## TiPd2 (I4/mmm), (001) surface, 17.2 Å film
HISS results
WF: 4.62 eV

## K2NaInI4 (P2/m), neutral K vacancy defect (VK) (site 1 of 2), 32-atom cell
DFT-HSE06 results
calculated maximum bandgap in the neighbourhood of the Fermi energy: 2.279 eV
calculated E_gap (HOMO-LUMO): 0.729 eV
net spin magnetic moment per cell: 1 Bohr magnetons
maximum atom-resolved spin moment: 0.360 Bohr magnetons

## PbCdSn2Se4 (C2/m)
DFT-PBEsol results
formation energy from the elements: -0.46 eV per atom

## Yb2GdIn3 (P-3m1)
DFT-r2SCAN results
remark: 4f moments left out
density of electronic states g(E) within roughly 0.4 eV on either side of the Fermi level: 0.466 states/eV per atom
spin polarization near E_F: 1.83 %
maximum atom-resolved spin moment: 6.888 Bohr magnetons